Task: estimate the r²SCAN+rVV10 result for mercurous perrhenate in P2<sub>1</sub>/c.
Answer: density 7.62 g/cm³, energy above competing phases -30 meV/atom and cohesive energy 4.78 eV/atom
Measurements on HgReO4 (phase not stated) find a density of 7.23 g/cm³.

Task: estimate the r2SCAN result for Li2O in Fm-3m.
Answer: density 2.08 g/cm³ and cohesive energy 3.98 eV/atom
Experiment gives it a density of 2.01 g/cm³ (fluorite, X-ray) and a cohesive energy of 279.5 kcal/mol (atomization energy per formula unit).

Task: estimate the r²SCAN+rVV10 result for Ag<sub>2</sub>CuAsTe<sub>4</sub> in I-4.
Answer: density 6.15 g/cm³, energy above competing phases 52 meV/atom, cohesive energy 2.92 eV/atom and states at Fermi level 0.18 per eV per atom

Task: estimate the r²SCAN+rVV10 result for Sr5Bi2O2 in P4/mmm.
Answer: density 5.75 g/cm³, energy above competing phases 61 meV/atom and cohesive energy 4.25 eV/atom

Q: What does r2SCAN give for V<sub>32</sub>N<sub>3</sub> in P2/m?
A: The density is 6.30 g/cm³, the energy above competing phases is 6 meV/atom, the cohesive energy is 4.97 eV/atom and the states at Fermi level is 1.09 per eV per atom.
As measured, V16N1.5 (alloy, tetragonal, P42/mnm) has a density of 6 g/cm³ (X-ray density, X-ray diffraction).

Q: What does r2SCAN give for La<sub>6</sub>In<sub>2</sub>O in Fm-3m?
A: The density is 6.62 g/cm³, the energy above competing phases is 93 meV/atom, the cohesive energy is 4.44 eV/atom and the states at Fermi level is 0.77 per eV per atom.

Task: estimate the r2SCAN result for Ac<sub>3</sub>Rh<sub>2</sub> in R-3c.
Answer: density 8.94 g/cm³, energy above competing phases 7 meV/atom, cohesive energy 4.94 eV/atom and states at Fermi level 0.49 per eV per atom

Task: estimate the r2SCAN result for Sc31TiAg32 in Im-3m.
Answer: density 6.39 g/cm³, energy above competing phases 9 meV/atom, cohesive energy 3.71 eV/atom and states at Fermi level 0.71 per eV per atom

Task: estimate the r2SCAN result for Yb<sub>5</sub>Si<sub>3</sub> in P6<sub>3</sub>/mcm.
Answer: density 7.82 g/cm³, energy above competing phases 54 meV/atom, cohesive energy 3.62 eV/atom and states at Fermi level 2.70 per eV per atom
In the lab, it shows a density of 8.682 g/cm³ (X-ray).

Q: What does r²SCAN+rVV10 give for Sc<sub>2</sub>InSe in P4/nmm?
A: The density is 5.34 g/cm³, the energy above competing phases is 193 meV/atom, the cohesive energy is 4.47 eV/atom and the states at Fermi level is 0.64 per eV per atom.

Q: What does r2SCAN give for Al24RuB7N32 in P1?
A: The density is 3.41 g/cm³, the energy above competing phases is 236 meV/atom and the cohesive energy is 5.81 eV/atom.

Q: What does r²SCAN+rVV10 give for Tl<sub>2</sub>GeSe<sub>3</sub> in P-1?
A: The density is 6.83 g/cm³, the energy above competing phases is -2 meV/atom and the cohesive energy is 3.23 eV/atom.
In the lab, it shows a density of 6.81 g/cm³ (triclinic, X-ray density).

Q: What does r2SCAN give for SmRhIn<sub>2</sub> in Cmcm?
A: The density is 9.06 g/cm³, the energy above competing phases is -16 meV/atom and the states at Fermi level is 0.53 per eV per atom.

Task: estimate the r²SCAN+rVV10 result for TmBiTe<sub>3</sub> in R3m.
Answer: density 7.46 g/cm³ and energy above competing phases 23 meV/atom

Q: What does r2SCAN give for K<sub>3</sub>U<sub>2</sub>O<sub>7</sub> in I4/mmm?
A: The density is 5.76 g/cm³, the energy above competing phases is 32 meV/atom and the cohesive energy is 5.75 eV/atom.

Task: estimate the r2SCAN result for Mn<sub>3</sub>ZnC in Pm-3m.
Answer: density 6.41 g/cm³, energy above competing phases -27 meV/atom, cohesive energy 3.87 eV/atom and states at Fermi level 0.38 per eV per atom